DFT results

r²SCAN gives CsKTiF6 (P312) a lowest optical phonon frequency at Γ (imaginary shown as negative) of -29.41 cm⁻¹, an ε∞ (isotropic average) of 1.952, a direction-averaged n(0) of 1.397 and a refractive index difference ne − no of -0.019.